cubic Al₄CaGd(3 1 1) in #216; DFT (r2SCAN); surface energy 1.1 J/m²
cubic ordered Mg₀.₇₅Zn₀.₂₅Se in #215; r2SCANh; calculated band gap 3.4 eV
monoclinic digallium tritelluride in #9; Boltzmann equation in r2SCAN; share of the lattice thermal conductivity that is tunnelling between modes at 300 K by the Boltzmann equation in r2SCAN 1.81 %; ratio of the best direction's lattice thermal conductivity to the worst's at 300 K by the Boltzmann equation in r2SCAN 1.43; lattice thermal conductivity in its worst direction at 300 K by the Boltzmann equation in r2SCAN 2.67 W/(m K); mean width of the phonons, as a share of their frequency, at 300 K by the Boltzmann equation in r2SCAN 1.10 %; mean lattice thermal conductivity in r2SCAN at 300 K 3.26 W/(m K) [experiment: Ga2Te3 (sphalerite, F-43m): thermal conductivity = 0.469 W/(m K) (300 K, lattice part)]
rhombohedral Ga₇Te₁₀ in #155; DFT (r2SCAN); density 5.28 g/cm³; energy above competing phases -3 meV/atom; cohesive energy 2.92 eV/atom
sodalite-type tetracalcium trialuminate(2 1 1); r2SCAN+U; surface energy 1.4 J/m²
tetragonal Br₄Cu₂Mg in #121; hybrid DFT (HSE06); net moment 0.0 μB per atom
orthorhombic F₂Ga₂GeO₄ in #62; Boltzmann equation in r2SCAN; share of the lattice thermal conductivity that is tunnelling between modes at 300 K by the Boltzmann equation in r2SCAN 4.42 %; ratio of the best direction's lattice thermal conductivity to the worst's at 300 K by the Boltzmann equation in r2SCAN 1.05; lattice thermal conductivity in its worst direction at 300 K by the Boltzmann equation in r2SCAN 12.04 W/(m K); mean width of the phonons, as a share of their frequency, at 300 K by the Boltzmann equation in r2SCAN 1.31 %; mean lattice thermal conductivity in r2SCAN at 300 K 12.3 W/(m K)
monoclinic Al₃BN₄ in #8; Meep, on r2SCAN with the gap of HSE06; efficiency of a flat lens's zone at 532 nm 30.6 %
La2FeCrO6 in P21/c; r2SCAN+U; largest atomic moment 3.93 μB; magnetisation 0.00 T; lead of parallel spins over the best other order -110 meV per magnetic atom
C15 Co₂Zr(2 1 1); DFT (r2SCAN); work function 4.0 eV
monoclinic Pd₃Te₄ in #12; DFT (r2SCAN); density 8.33 g/cm³; energy above competing phases 12 meV/atom; cohesive energy 3.40 eV/atom; states at Fermi level 0.44 per eV per atom
defect chalcopyrite zinc indium telluride(1 0 0); DFT (r2SCAN); surface energy 0.4 J/m²
rhombohedral CoO₆Y₃ in #148; r2SCAN with the gap of HSE06, with independent particles; film's extinction coefficient k at 193 nm 0.86; film's refractive index n at 193 nm 2.33
Mg2HgSe3 in Cc, temperature: 300, mass of: Hg, mass: 112.4; Boltzmann equation in r2SCAN+rVV10, with Hg's mass set to 112.4; mean lattice thermal conductivity at 300 K by the Boltzmann equation in r2SCAN, with one element's mass changed 1.62 W/(m K); lattice thermal conductivity in its best direction at 300 K by the Boltzmann equation in r2SCAN, with one element's mass changed 1.82 W/(m K); lattice thermal conductivity in its worst direction at 300 K by the Boltzmann equation in r2SCAN, with one element's mass changed 1.47 W/(m K); ratio of the best direction's lattice thermal conductivity to the worst's at 300 K by the Boltzmann equation in r2SCAN, with one element's mass changed 1.24; mean lattice thermal conductivity with one isotope of each element at 300 K by the Boltzmann equation in r2SCAN, with one element's mass changed 1.64 W/(m K); mean width of the phonons, as a share of their frequency, at 300 K by the Boltzmann equation in r2SCAN, with one element's mass changed 2.54 %
zinc-blende beryllium selenide in #216; DFT (r2SCAN); lattice thermal conductivity along a at 300 K by the Boltzmann equation in r2SCAN 99.84 W/(m K); lattice thermal conductivity along b at 300 K by the Boltzmann equation in r2SCAN 99.84 W/(m K); lattice thermal conductivity along c at 300 K by the Boltzmann equation in r2SCAN 99.84 W/(m K); free path beyond which half of the heat is carried at 300 K by the Boltzmann equation in r2SCAN 123.9 nm; mean lattice thermal conductivity with one isotope of each element at 300 K by the Boltzmann equation in r2SCAN 238.36 W/(m K); share of the heat-carrying phonons' scattering that is by four-phonon collisions at 300 K by the Boltzmann equation in r2SCAN 7.9 %
orthorhombic Na₂O₂Pd in #36; HSE06+D3; calculated band gap 3.5 eV
orthorhombic AgCdK in #44; DFT (r2SCAN); net moment 0.0 μB per atom
tetragonal GaNdO₄Sr in #107; DFT (r2SCAN); energy of formation -3.0 eV per atom
SrPd4Al8 in I4/mmm; r2SCAN with the coupling to phonons; Sommerfeld coefficient γ in r2SCAN, with any correction for spin-orbit coupling 9.21 mJ/(mol K²)
AgIn2AsTe2 in I-4m2; DFT (r2SCAN); free path beyond which half of the heat is carried at 300 K by the Boltzmann equation in r2SCAN 40.7 nm; share of the heat-carrying phonons' scattering that is by four-phonon collisions at 300 K by the Boltzmann equation in r2SCAN 25.0 %; rise in the lattice thermal conductivity in r2SCAN at 300 K with one isotope of each element 0.37 %
orthorhombic BiOS(1 1 0) in #64; r2SCAN+rVV10; surface energy 0.5 J/m²
Y2Al2Ge3 in C2/m; r2SCAN, from the optical spectrum; plasma energy of the free electrons 2.65 eV
Hg2Sn2Sb3P in C2, temperature: 300, mass of: Hg, mass: 112.4; Boltzmann equation in r2SCAN+rVV10, with Hg's mass set to 112.4 (remark: without scattering by electrons; metallic, and in good metals electrons carry most of the heat; the lattice part leaves out scattering by electrons, so may be too high); lattice thermal conductivity along b at 300 K by the Boltzmann equation in r2SCAN, with one element's mass changed 1.05 W/(m K); lattice thermal conductivity along c at 300 K by the Boltzmann equation in r2SCAN, with one element's mass changed 1.01 W/(m K)
Cu2MgGeTe4 in I-42m, (110) surface; r2SCAN+rVV10 (remark: may be polar); surface energy 0.6 J/m²
orthorhombic AgGd₂KS₄ in #63; DFT (r2SCAN); net moment 0.0 μB per atom
monoclinic potassium lanthanum tungstate in #12; an independent-particle absorption spectrum (r2SCAN, shifted to HSE06's gap); calculated height of the onset of absorption above the band gap 0.09 eV; birefringence at 589 nm 0.031; refractive index at 589 nm 2.05
alpha-molybdenum digermanide(1 0 2); DFT (r2SCAN); work function 4.5 eV
RaZr2O5 in C2/m; DFT (r2SCAN); density 6.53 g/cm³; energy above competing phases 77 meV/atom; cohesive energy 6.91 eV/atom
tetragonal Ga₂SSi in #122; DFT (r2SCAN); electronic permittivity by r2SCAN 10.20
B-tantalum(V) oxide; an independent-particle absorption spectrum (r2SCAN, shifted to HSE06's gap); calculated height of the onset of absorption above the band gap 0.27 eV; birefringence at 589 nm 0.152; refractive index at 589 nm 2.24 [experiment: Ta2O5 (phase not stated): refractive index = 2.27 (at 488 nm)]
Cu3Au-type Ir₃Sc; the bands' velocities (r2SCAN, with PBEsol's spin-orbit correction); plasma energy in r2SCAN, with any correction for spin-orbit coupling 5.55 eV
rhombohedral La₂MgNiO₆ in #148; strained cells' levels (r2SCAN, without spin-orbit coupling); electrons' deformation potential 1.6 eV